Compound, System, Method, Remark, Result
"single Ni adatom on bare CoSi2(111), ending in a Si-Co-Si trilayer", -, r²SCAN+rVV10, this method missed its lab check on barriers, "E_d (hopping, easiest direction) 1.882 eV"
diamond cubic elemental silicon, "F-Ge pair (F_i–Ge_Si), M_tot = 1 μ_B at q = 0, M_tot = 0 μ_B at q = -1, metastable state at q = 0", DD-r²SCAN + one-dimensional multiphonon theory with HSE06 coupling, "one charge is never the lowest (negative U); the pair isn't bound at some charges; from an extrapolated curve; near or past the s-wave limit, so it only shows fast capture; such values missed their lab check badly, and real capture can be far faster", "hole trapping cross-section at 300 K, direct multiphonon mechanism, trap charge -1 before capture 4e-13 cm²"
hydroxyl-covered hexagonal La2O3(0001) bearing 10.0 OH groups per square nanometer, "surface O atom (bonded to H and 3 La, and to Mo of the adsorbate; donating an H bond to Cl; 0.1 Å below the adsorbate-free surface's top heavy atom) beside intact adsorbed MoO2Cl2, adsorbate coverage of 0.83 per nm²", HSE06 ΔSCF on r²SCAN+rVV10 geometries, "its lab check passed, but had no case like this; one of several forms of this termination; the surface is metastable, as it has a lower form; partly dissociated, with a bond stretched by over 18%; the substrate's O line converged slowly; a bond of the surface opens; a little less sure, as it converged slowly", O 1s binding energy shift relative to the substrate peak 2.53 eV
single-layer α-In2Se3-structured In2S2Se with atomic planes S/In/S/In/Se from the bottom up, "the polar form is the one with its fourfold metal below, in a form with sixfold metals and the middle anion off-centre, on the polar form's lattice", r²SCAN+rVV10, not checked against measurements, ΔE relative to the polar phase 13.44 meV per 5-atom cell